Task: estimate the PBEsol on HSE06 geometries result for the (S_O + Ba_Hf) complex in monoclinic HfO₂ (space group P2₁/c, #14) (charge +1, spin 1/2, on the O site with 3 Hf at a mean 2.08 Å, about C1 symmetry, nucleus: Ba with 7 O at 2.34 to 3.36 Å and 1 S at 2.84 Å, part of the defect, 2.84 Å from the atom with the most spin) (remark: this charge is never the stable one; the isotropic part lacks core polarization).
Answer: isotropic ¹³⁷Ba hyperfine coupling a 7.53 MHz and anisotropic ¹³⁷Ba hyperfine parameter b (A∥ = a + 2b) 17.2 MHz